First-principles data

| crystal | space group | case | theory | remark | result | observed |
|---|---|---|---|---|---|---|
| rutile cell of 8 TiO2 formula units in which 1 Y and 1 V occupy Ti sites | - | most stable of the configurations tested, unstressed, monoclinic Cm, axes as in ideal rutile with a ≤ b | r2SCAN+rVV10 | not checked against measurements; functionals give different forms of the rutile cell | a 4.692 Å; lattice parameter b 4.692 Å; lattice parameter c 3.033 Å; V per formula unit 33.30 Å3; greatest deviation of any interaxial angle from 90° 3.9 ° | - |
| wurtzite GaN with In on 8.33% of the cation sites | - | (0001) film at +2% biaxial strain, one quasi-random Ga44In4N48 cell | r²SCAN | not checked against measurements | lattice constant a 3.279 Å; lattice constant c 5.175 Å | - |
| wurtzite GaN with Sc on 41.7% of the cation sites | - | (0001) film at +3% biaxial strain, one quasi-random Ga28Sc20N48 cell | GGA-PBEsol | not checked against measurements | lattice constant a 3.431 Å; lattice constant c 4.947 Å | - |
| In-doped wurtzite GaN with In on 16.7% of cation sites | - | relaxed lattice parameters and positions (zero stress), one Ga40In8N48 SQS, no configurational averaging | r²SCAN | not checked against measurements | lattice constant a 3.244 Å; lattice constant c 5.272 Å | - |
| polar orthorhombic (Pca21) HfO2 with Y on 3.12% of the cation sites, Gd on 3.12% of the cation sites and compensating vacancies on 1.56% of the O sites | - | stress-free, one quasi-random Hf30YGdO63 cell | r2SCAN+rVV10 | not checked against measurements | lattice constant a 5.248 Å; lattice constant b 5.034 Å; lattice constant c 5.073 Å | - |
| ScRu3C (scandium ruthenium carbide) | Pm-3m, No. 221 | - | GGA-PBEsol | - | a 4.0324 Å | a = 4.031 Å (filled Cu3Au type, slightly carbon-deficient ScRu3C1-x, in equilibrium with Ru and C) |
| Ca-alloyed SrZrO3 perovskite with 2 Ca on the Sr sublattice per 8 formula units | - | single SQS, zero stress, space group P21/m, pseudocubic axes a ≤ b ≤ c | GGA-PBEsol | not checked against measurements | a 4.059 Å; lattice parameter b 4.064 Å; lattice parameter c 4.077 Å; V per formula unit 67.24 Å3; mean interoctahedral B–X–B bond angle 152.2 °; greatest deviation of any interaxial angle from 90° 0.9 ° | - |
| layered hexagonal (held flat) GaN with Sc on 50% of the cation sites | - | clamped to the wurtzite phase's (0001) plane at -2% biaxial strain, one quasi-random Ga24Sc24N48 cell | r²SCAN | not checked against measurements | lattice constant a 3.316 Å; lattice constant c 4.875 Å | - |